{"formula": "OH adsorbed on the Rh(111) surface precovered with 9.9 × 10^14 CO/cm²", "case": "periodic surface cell of 1.01 square nanometres", "xc": "rev-vdW-DF2", "total net Bader charge summed over the adsorbate atoms [e]": -0.42, "ΔWF on adsorption [eV]": -0.33, "ω_max of the adsorbate (harmonic) [cm-1]": 3552}
{"formula": "amorphous InGaZnO4 of low density (4.75 g/cm³)", "case": "O atom (bonded to 1 In, 1 Ga and 1 Zn; 3.80 Å from the defect) at interstitial H (charge -1; as a hydroxyl; nearest metals Ga at 2.4 Å, In at 2.5 Å, In at 2.6 Å, In at 2.8 Å and Ga at 3.0 Å)", "xc": "HSE06 on r2SCAN geometries", "remark": "such values missed their lab check; a learned potential made the glass; it may ionize in a larger cell; metals trap two of the electrons, and in HSE06 such forms are almost never as stable as charge +1", "¹⁷O C_Q [MHz]": 4.72}
{"formula": "SiCl₂N(CH₃)₂ adsorbed on the Si-terminated (112) surface of tetragonal WSi₂", "xc": "r2SCAN+rVV10//rev-vdW-DF2", "remark": "the same calculation in rev-vdW-DF2 missed its lab check", "E_form relative to CH₄, NH₃, SiH₄, HCl and H₂ gases [eV]": -2.03}
{"formula": "AlN(0001) with 0.75 ML NH₂ + 0.25 ML NH₃ on the surface Al atoms", "case": "dimethylbis(methylcyclopentadienyl)hafnium adsorbed, 1.00 nm² periodic slab model", "xc": "transition-state theory on r2SCAN+rVV10", "remark": "not checked against measurements; the polar slab has an unscreened field", "Arrhenius activation energy E_a,des for desorption of the intact molecule, T = 250 °C [eV]": 0.63, "log10 of the pre-exponential factor for molecular desorption in s⁻¹ at 250 °C": 17.4, "decadic logarithm of the molecular desorption rate constant in s⁻¹ at 150 °C": 9.9, "decadic logarithm of the molecular desorption rate constant in s⁻¹ at 250 °C": 11.3, "decadic logarithm of the molecular desorption rate constant in s⁻¹ at 350 °C": 12.3, "decadic logarithm of the molecular desorption rate constant in s⁻¹ at 450 °C": 13.0}
{"formula": "clean W(110) surface", "case": "C atom (in C8H13Pt; bonded to H, 2 C and Pt) of reacted Pt(MeCp)Me3 (split into C8H13Pt (on W) and CH3 (on W)), 0.88 nm⁻² coverage", "xc": "PBEsol ΔSCF on r2SCAN+rVV10 geometries", "remark": "its lab check passed, but had no case like this; other products may be lower", "C 1s BE (vs. E_F, one-point calibration to experiment) [eV]": 284.47}
{"formula": "non-crystalline La₂Si₂O₇", "case": "reaction La-O + H2O → La-OH + H-O of one molecule with one La-O bond, for cleavage of one 2.16 Å bond selected for a low transition-state energy, where the attacked La has 6 O neighbors and the departing O has 3 La neighbors, with angles of 127° and 138° to the bond at that O", "xc": "PBE0-D3(BJ) on r2SCAN+rVV10 geometries", "remark": "a learned potential made the glass; the attacked bond doesn't fully break; a higher saddle may lie on the way", "calculated transition-state band gap at Γ [eV]": 6.91}
{"formula": "NH2 adsorbed on Al/Co-terminated CoAl(110)", "xc": "r2SCAN+rVV10//rev-vdW-DF2", "remark": "the same calculation in rev-vdW-DF2 missed its lab check; the slab's lower magnetic state isn't used", "formation energy relative to NH₃(g) and H₂(g) [eV]": -0.73}
{"formula": "β-Si₃N₄", "case": "nitrogen antisite on the silicon site, charge 0, spin 1/2, about C1 symmetry, nucleus: Si with 4 N at 1.71 to 1.83 Å, 3.0 Å from the atom with the most spin", "xc": "DD-PBE0 on HSE06 geometries", "net spin within the atom's Voronoi cell [electrons]": 0.007}
{"formula": "ZnO (P63mc) with Se on 6.25% of the O sites (2.6×10²¹ cm⁻³)", "case": "periodic array of neutral dopants, at the undoped r2SCAN lattice, no spin-orbit coupling", "xc": "TASK on r2SCAN geometries", "remark": "not checked against measurements; the valence band edge is ill-defined", "calculated mean energy of the Se p level in the gap (above the valence band edge) [eV]": 0.24, "calculated bottom of the Se p level in the gap (above the valence band edge) [eV]": -0.13, "calculated top of the Se p level in the gap (above the valence band edge) [eV]": 0.64, "electron filling of the selenium p level in the bandgap [%]": 100, "share on Se of the Se p level in the gap [%]": 29}
{"formula": "wurtzite GaN", "sg": "P6₃mc", "case": "interstitial aluminum atom, defects of charge +3 at 1 × 10²⁰ cm⁻³, no scattering by free electrons or holes", "xc": "r2SCAN + T-matrix and Boltzmann transport", "remark": "this method missed its lab check on dopants that give free carriers; the defect's scattering is probably a little low", "mode-averaged phonon-defect scattering rate at ν = 1 THz [ns⁻¹]": 0.29, "mode-averaged phonon-defect scattering rate at ν = 1.5 THz [ns⁻¹]": 1.8, "mode-averaged phonon-defect scattering rate at ν = 2 THz [ns⁻¹]": 8.3, "mode-averaged phonon-defect scattering rate at ν = 3 THz [ns⁻¹]": 130, "mode-averaged phonon-defect scattering rate at ν = 4 THz [ns⁻¹]": 140, "mode-averaged phonon-defect scattering rate at ν = 6 THz [ns⁻¹]": 140}
{"formula": "Ta(NH₂)Cl₅ adsorbed on the N-terminated (101̄1) surface of ε-TaN", "xc": "optB88-vdW//rev-vdW-DF2", "remark": "the same calculation in rev-vdW-DF2 missed its lab check; some starts fell apart, so it may be short-lived", "E_form using solid Ta and HCl, NH₃ and H₂ gases as references [eV]": -8.08}
{"formula": "hydroxylated bixbyite In₂O₃ (111) slab, 3.4 bridging OH per nm², 2.3 OH per nm² replaced by Br", "case": "removal of one surface atom as InBr3(g), in-plane supercell area: 1.78 nm2", "xc": "HSE06//r2SCAN+rVV10", "remark": "not checked against measurements; an upper bound", "ΔE_removal at the most favorable site found, with any ligands drawn from the surface [eV]": 6.95}
{"formula": "amorphous 10:1:1 indium-gallium-zinc oxide", "case": "In atom (bonded to 4 O; 3.06 Å from the defect) at an O vacancy (charge 0; the missing O was bonded to 3 In; nearest metals In at 1.8 Å, In at 2.3 Å, In at 2.3 Å, In at 3.1 Å and In at 3.6 Å)", "xc": "DFT (r2SCAN)", "remark": "not checked against measurements; a learned potential made the glass; it may ionize in a larger cell; with the core hole its sign may differ", "initial-state In 1s core-level shift (CLS) from the mean In binding energy in the defect-free film [eV]": 0.53, "initial-state ΔBE(In 1s) vs. the same atom without the defect [eV]": -0.10}
{"formula": "LiPtIn2", "sg": "Fm-3m", "case": "r2SCAN structure", "xc": "HSE06 + Boltzmann transport with a constant mean free path", "remark": "not checked against measurements", "three-axis average of the transverse orbital MR at a field-mean free path product of 100 T nm [%]": 0.94, "three-axis average of the transverse orbital MR at a field-mean free path product of 1000 T nm [%]": 24, "orbital LMR at B × MFP = 100 T nm (mean of three axes) [%]": 0.71, "orbital LMR at B × MFP = 1000 T nm (mean of three axes) [%]": 19}
{"formula": "aqueous [CrCl2(OH)2(H2O)2]⁻", "case": "octahedral, quartet", "xc": "B3LYP-D4/C-PCM with no outer waters", "O–H bond length for the most positively charged H [angstrom]": 0.972, "ZPE [kJ/mol]": 202.2, "ligancy of Cr": 6}
{"formula": "doubly H-occupied O vacancy in amorphous indium gallium zinc oxide (In:Ga:Zn = 1:3:2)", "case": "Fermi level at the CB minimum, reservoirs ½O₂ and ½H₂", "xc": "DFT (r2SCAN)", "remark": "a learned potential made the glass; not checked against measurements", "standard deviation of the site-dependent formation energy for the charge state q = +2 [eV]": 0.47, "standard deviation of the site-dependent formation energy for the charge state q = 0 [eV]": 0.27}
{"formula": "OH-terminated m-HfO₂(1̄11) (terminal OH: 2.3 nm⁻², bridging OH: 2.3 nm⁻²)", "case": "surface Hf atom (bonded to 6 O, and to F of the adsorbate; 1.9 Å below the adsorbate-free surface's top heavy atom) beside intact adsorbed SF6, 0.76 nm⁻² coverage", "xc": "r2SCAN on r2SCAN+rVV10 geometries", "ground-state QTAIM charge of Hf [e]": 2.63, "QTAIM charge of Hf in the presence of the core hole, including the hole's charge [e]": 2.78}
{"formula": "rutile TiO2 with 2 Al for Ti and 1 O vacancy in 16 formula units", "case": "lowest arrangement found, (101) film at -2% biaxial strain, space group P1, the ideal rutile cell's axes", "xc": "r2SCAN+rVV10", "remark": "this method missed its lab check; the rutile cell can't hold a distortion that may lower it; for one orientation of the dopants; the cell is polar, so this may be a frozen ferroelectric's response; r2SCAN+rVV10 missed a lab check of how strain shifts anatase's soft mode; undoped rutile TiO2 comes out much too soft", "wavenumber of the soft transverse optical phonon polarised along a [cm-1]": 75, "soft-mode frequency along the b axis [cm-1]": 75, "soft phonon frequency for polarization along c [cm-1]": 65, "relative weight of the soft mode in the phonon part of the permittivity (E ∥ a)": 0.18, "fraction of the b-axis ionic permittivity due to the soft mode": 0.16, "Δε_soft/ε_ion along c": 0.50}
{"formula": "the aqueous cleavage of the Si-Si bond of SiH(OSiH3)2-SiH3 (a cluster model of silicon's native oxide) by water", "case": "3 further explicit waters, in pure water, associative path", "xc": "r2SCAN-D4/SMD//B3LYP-D4", "remark": "this method missed its lab check; in ωB97M-V/SMD it lies below a neighboring minimum, so is no barrier from that side", "relative free energy of TS3 (2 H transfers, 25 °C, isolated reactants = 0) [kJ/mol]": 47.1}
{"formula": "β-SiC", "case": "interstitial hydrogen atom, 3C polytype, charge +1, Cs symmetry, local vibrational mode: the highest of 2, mainly a stretch of C-H", "xc": "RPBE at r2SCAN's lattice", "harmonic vibrational frequency [cm-1]": 2678}
{"formula": "gaseous HfCl2(OiPr)", "case": "name: dichloro(isopropoxo)hafnium", "xc": "ωB97M-V//ωB97X-D3(BJ)", "contribution of hafnium 5d atomic orbitals to the molecular orbital that loses an electron on vertical ionization [%]": 59, "contribution of hafnium 6s atomic orbitals to the molecular orbital that loses an electron on vertical ionization [%]": 34, "fraction of the orbital vacated by vertical ionization not spanned by the occupied free-atom shells [%]": 7, "RMS radius of the orbital vacated by vertical ionization [angstrom]": 1.6}
{"formula": "Si2 Ta1", "sg": "P6₂22", "case": "anti-site disordering, chemical long-range order 0.76 on a scale from 0 for random to 1 for ordered", "xc": "LDA on PBEsol geometries", "electronic density of states at the Fermi energy, N(E_F) [states/(eV atom)]": 0.35, "E − E_perfect per atom [eV/atom]": 0.240}
{"formula": "SiOCH, modeled as methylated amorphous SiO₂ with 2.8 Si-CH₃ and 1.4 OH per nm²", "case": "reaction O-H* + SiMe3(OMe) → O-SiMe3* + MeOH (SiMe3(OMe) = methoxytrimethylsilane), surface cell area 1.45 nm², p = 10 Pa", "xc": "transition-state theory on r2SCAN+rVV10", "remark": "this method missed its lab check on sticking probabilities; one patch of a glass that a learned potential made; the slab may have a lower form", "Arrhenius activation energy at 250 °C, relative to the adsorbed state [eV]": 1.40, "log10 of the forward prefactor in s⁻¹ at 250 °C, with the adsorbed state as the initial state": 11.7, "log10 of the first-order rate constant for reaction of the adsorbed species, in s⁻¹, at 250 °C": -1.8, "base-10 logarithm of the reverse rate coefficient in s⁻¹ at 250 °C": -2.4, "log10 of the reaction probability per surface collision at 250 °C": -12.5}
{"formula": "cuprite (Cu₂O)", "case": "substitutional germanium impurity at the copper site", "xc": "DFT (r2SCAN)", "d_NN(Ge–O) at q = +1 [angstrom]": 2.00, "magnitude of the Ge displacement from its lattice site for defect charge +1 [angstrom]": 0.64, "d_NN(Ge–O) at q = -1 [angstrom]": 1.76, "magnitude of the Ge displacement from its lattice site for defect charge -1 [angstrom]": 0.56}